DFT results

harmonic transition-state theory on optB88-vdW//rev-vdW-DF2 run on CH3OH(ads) → CH3O(ads) + H(ads) on Ru(0001) with 0.6 nm⁻² of preadsorbed para-cymene, 1.59 nm² cell, cymene: p-cymene (remark: the same calculation in rev-vdW-DF2 missed its lab check on clean surfaces' barriers; any barrier to entering the layer is left out) finished: log10 of the reactive uptake coefficient at 300 °C, excluding site blocking by the layer = -1.8